Compound & Symmetry & Method & Remark & Result & observed \\
\hline
orthorhombic dicalcium silicide & - & r²SCAN+rVV10 & - & theoretical band gap 0.48 eV & band gap = 0.9 eV (298 K) \\
Ti7Ag4 & I4/mmm & r²SCAN & - & density 6.77 g/cm³; energy above competing phases 14 meV/atom; cohesive energy 4.06 eV/atom; states at Fermi level 0.71 per eV per atom & - \\
Ca2 Co9 K4 Ni4 Sb1 & I4/mcm & r²SCAN & the magnetic order is undecided & largest atomic moment 1.99 μB; magnetisation 0.52 T; size of the spin polarisation at Fermi level 68 %; lead of parallel spins over the best other order 0.0 meV per magnetic atom & - \\
Cu2 H2 S4 Si1 & C2 & HSEsol & - & theoretical least direct gap 3.10 eV; density 3.41 g/cm³; energy above competing phases 23 meV/atom & - \\
MgTiOsSi & F-43m & GGA-PBE & - & volume 14.5 Å³/atom & - \\
P1 Si1 Ti1 & P4/nmm & r²SCAN & - & volume 14.7 Å³/atom & - \\
Li1 Na1 S3 Sn1 & Cc & r²SCAN & - & density 2.82 g/cm³; energy above competing phases 33 meV/atom; cohesive energy 3.47 eV/atom & - \\
Gd4 K1 N3 O2 & R-3m & r²SCAN & the magnetic order is undecided & largest atomic moment 6.93 μB; magnetisation 2.05 T; size of the spin polarisation at Fermi level 100 %; lead of parallel spins over the best other order 0.0 meV per magnetic atom & - \\